## AlRu (Pm-3m, no. 221), [001](100) slip
r2SCAN meta-GGA results
remark: not checked against measurements; this method probably overstates the magnetism
unstable stacking fault energy (relaxed only along the normal): 2020 mJ/m²
fraction of the slip at the energy's maximum (relaxed only along the normal): 0.5
greatest restoring stress (relaxed only along the normal): 22.80 GPa

## CdTe (F-43m, no. 216), γ-line for a rigid shift of 1/2[1-10] on the (111) plane, shuffle plane, 2% in-plane biaxial tension
LDA on r²SCAN geometries results
remark: not checked against measurements
unstable stacking fault energy (relaxed only along the normal): 523 mJ/m²

## Y (P6_3/mmc, no. 194), γ-line for a rigid shift of 1/3[-1-123] on the (11-22) plane
LDA on r²SCAN geometries results
remark: not checked against measurements
unstable stacking fault energy (relaxed only along the normal): 703 mJ/m²

## AlN (P63mc), slip by 1/3[-12-10] on (10-10), between atomic planes 1.82 Å apart, under 3% tensile strain along the plane's normal, counting the work against that constant stress
PBEsol on r²SCAN geometries results
remark: not checked against measurements
unstable stacking fault energy (relaxed only along the normal): 2260 mJ/m²

## Al3Sc (Pm-3m), slip by 1/6[11-2] on (111), between atomic planes 2.43 Å apart, under 3% tensile strain along the plane's normal, counting the work against that constant stress
PBEsol on r²SCAN geometries results
remark: not checked against measurements
unstable stacking fault energy (relaxed only along the normal): 451 mJ/m²
fault energy after the whole slip (relaxed only along the normal): 400 mJ/m²

## Hf (P6_3/mmc, no. 194), γ-line for a rigid shift of 1/3[-12-10] on the (10-10) plane
RPBE on r²SCAN geometries results
remark: not checked against measurements
unstable stacking fault energy (relaxed only along the normal): 375 mJ/m²

## GaSb (F-43m, no. 216), γ-line for a rigid shift of 1/2[1-10] on the (111) plane, shuffle set, normal strain of −3% (negative = compressive), energies as enthalpies at that constant normal stress
r2SCAN meta-GGA results
remark: not checked against measurements
unstable stacking fault energy (also relaxed sideways): 968 mJ/m²
fraction of the slip at the energy's maximum (also relaxed sideways): 0.5

## Nb (Im-3m, no. 229), [001](110) slip
RPBE on r²SCAN geometries results
remark: not checked against measurements
unstable stacking fault energy (relaxed only along the normal): 1317 mJ/m²

## Pb (Fm-3m, no. 225), γ-line for a rigid shift of 1/2[110] on the (001) plane
RPBE on r²SCAN geometries results
remark: not checked against measurements
unstable stacking fault energy (relaxed only along the normal): 158 mJ/m²

## SiC (F-43m, no. 216), γ-line for a rigid shift of 1/2[1-10] on the (111) plane, on the shuffle plane, electron density n_e = 10×10²⁰ /cm³ (free carriers)
r2SCAN meta-GGA results
remark: not checked against measurements
unstable stacking fault energy (also relaxed sideways): 3757 mJ/m²
fraction of the slip at the energy's maximum (also relaxed sideways): 0.5

## InP (F-43m, no. 216), γ-line for a rigid shift of 1/2[1-10] on the (111) plane, glide set
r2SCAN meta-GGA results
remark: not checked against measurements
unstable stacking fault energy (relaxed only along the normal): 3247 mJ/m²
fraction of the slip at the energy's maximum (relaxed only along the normal): 0.5
greatest restoring stress (relaxed only along the normal): 29.19 GPa

## Rh (Fm-3m, no. 225), γ-line for a rigid shift of 1/2[1-10] on the (111) plane
LDA on r²SCAN geometries results
remark: not checked against measurements
unstable stacking fault energy (relaxed only along the normal): 1097 mJ/m²

## Ti (P6_3/mmc, no. 194), γ-line for a rigid shift of 1/3[-12-10] on the (10-10) plane, in-plane biaxial strain of +2% (positive = tensile)
r2SCAN meta-GGA results
remark: not checked against measurements; this method probably overstates the magnetism
unstable stacking fault energy (also relaxed sideways): 359 mJ/m²
fraction of the slip at the energy's maximum (also relaxed sideways): 0.4

## AlTi (P4/mmm, no. 123), γ-line for a rigid shift of 1/2[1-10] on the (111) plane, ε_xx = ε_yy = −2%, with x and y in the plane
RPBE on r²SCAN geometries results
remark: not checked against measurements
unstable stacking fault energy (also relaxed sideways): 520 mJ/m²

## Ge (Fd-3m, no. 227), γ-line for a rigid shift of 1/2[1-10] on the (111) plane, on the shuffle plane, electron density n_e = 2×10²⁰ /cm³ (free carriers)
LDA on r²SCAN geometries results
remark: not checked against measurements
unstable stacking fault energy (relaxed only along the normal): 1195 mJ/m²

## MoC (P-6m2, no. 187), γ-line for a rigid shift of 1/3[2-1-10] on the (01-11) plane
r2SCAN meta-GGA results
remark: not checked against measurements
unstable stacking fault energy (relaxed only along the normal): 3008 mJ/m²
fraction of the slip at the energy's maximum (relaxed only along the normal): 0.5
greatest restoring stress (relaxed only along the normal): 36.00 GPa

## BeO (P63mc), slip by 1/3[-12-10] on (10-10), between atomic planes 1.55 Å apart
HSE06 on r²SCAN geometries results
remark: not checked against measurements
unstable stacking fault energy (also relaxed sideways): 2447 mJ/m²

## AlAs (F-43m, no. 216), γ-line for a rigid shift of 1/6[11-2] on the (111) plane, slip between the narrowly spaced planes (glide set), 3% out-of-plane tension, p–V-type work against that constant normal stress counted
LDA on r²SCAN geometries results
remark: not checked against measurements
unstable stacking fault energy (relaxed only along the normal): 1232 mJ/m²
fault energy after the whole slip (relaxed only along the normal): 11.8 mJ/m²

## GaAs (P6_3mc, no. 186), γ-line for a rigid shift of 1/3[-12-10] on the (10-10) plane, interplanar spacing 2.31 Å at the slip plane
r2SCAN meta-GGA results
remark: not checked against measurements
unstable stacking fault energy (also relaxed sideways): 1057 mJ/m²
fraction of the slip at the energy's maximum (also relaxed sideways): 0.5

## ZrB2 (P6/mmm), slip by [0001] on (11-20), between atomic planes 1.58 Å apart
r2SCAN meta-GGA results
remark: not checked against measurements
unstable stacking fault energy (relaxed only along the normal): 3364 mJ/m²
fraction of the slip at the energy's maximum (relaxed only along the normal): 0.39
greatest restoring stress (relaxed only along the normal): 45.77 GPa

## AlV2C (P6_3/mmc, no. 194), γ-line for a rigid shift of 1/3[2-1-10] on the (01-10) plane, interplanar spacing 0.83 Å at the slip plane
r2SCAN meta-GGA results
remark: not checked against measurements
unstable stacking fault energy (also relaxed sideways): 2906 mJ/m²
fraction of the slip at the energy's maximum (also relaxed sideways): 0.5

## CaF2 (Fm-3m, no. 225), [100](001) slip, interplanar spacing 1.36 Å at the slip plane
PBEsol on r²SCAN geometries results
remark: not checked against measurements
unstable stacking fault energy (relaxed only along the normal): 877 mJ/m²

## Pt (Fm-3m, no. 225), γ-line for a rigid shift of 1/6[11-2] on the (111) plane, ε_xx = ε_yy = −2%, with x and y in the plane
PBEsol on r²SCAN geometries results
remark: not checked against measurements; the energy rises all the way to the end
unstable stacking fault energy (relaxed only along the normal): 240 mJ/m²

## InAs (F-43m, no. 216), γ-line for a rigid shift of 1/2[1-10] on the (111) plane, shuffle plane, 2% in-plane biaxial tension
HSE06 on r²SCAN geometries results
remark: not checked against measurements; the cell has little or no gap
unstable stacking fault energy (relaxed only along the normal): 948 mJ/m²

## InN (P6_3mc, no. 186), γ-line for a rigid shift of 1/3[-12-10] on the (10-10) plane, interplanar spacing 2.05 Å at the slip plane
PBEsol on r²SCAN geometries results
remark: not checked against measurements
unstable stacking fault energy (relaxed only along the normal): 1409 mJ/m²

## CoSi2 (Fm-3m, no. 225), γ-line for a rigid shift of 1/2[1-10] on the (111) plane, interplanar spacing at the slip plane 1.49 Å, 2% biaxial compressive strain in the slip plane
PBEsol on r²SCAN geometries results
remark: not checked against measurements
unstable stacking fault energy (also relaxed sideways): 1626 mJ/m²

## ZnSe (F-43m), slip by 1/6[11-2] on (111), in the glide set, with 10×10²⁰ free electrons per cm³
r2SCAN meta-GGA results
remark: not checked against measurements
unstable stacking fault energy (relaxed only along the normal): 703 mJ/m²
fraction of the slip at the energy's maximum (relaxed only along the normal): 0.5
greatest restoring stress (relaxed only along the normal): 10.15 GPa
fault energy after the whole slip (relaxed only along the normal): 29.0 mJ/m²

## IrSi (Pnma, no. 62), [001](010) slip, slip between adjacent atomic layers 1.63 Å apart, cell setting with b < a < c
LDA on r²SCAN geometries results
remark: not checked against measurements
unstable stacking fault energy (relaxed only along the normal): 1688 mJ/m²

## W (Pm-3n, no. 223), [100](011) slip, interplanar spacing 0.89 Å at the slip plane
LDA on r²SCAN geometries results
remark: not checked against measurements
unstable stacking fault energy (relaxed only along the normal): 2858 mJ/m²

## Al (Fm-3m), slip by 1/6[11-2] on (111), under 2% compressive biaxial strain in the plane
r2SCAN meta-GGA results
remark: not checked against measurements
unstable stacking fault energy (relaxed only along the normal): 218 mJ/m²
fraction of the slip at the energy's maximum (relaxed only along the normal): 0.62
greatest restoring stress (relaxed only along the normal): 3.47 GPa
fault energy after the whole slip (relaxed only along the normal): 161 mJ/m²

## PbS (Fm-3m, no. 225), γ-line for a rigid shift of 1/2[1-10] on the (111) plane
LDA on r²SCAN geometries results
remark: not checked against measurements; the crystal is soft or unstable, so it depends on the cell's height
unstable stacking fault energy (also relaxed sideways): 393 mJ/m²

## Zr (P6_3/mmc, no. 194), γ-line for a rigid shift of 1/3[-12-10] on the (10-10) plane, ε_⊥ = −3% (tension positive), energies as enthalpies at the resulting constant normal stress
RPBE on r²SCAN geometries results
remark: not checked against measurements
unstable stacking fault energy (relaxed only along the normal): 304 mJ/m²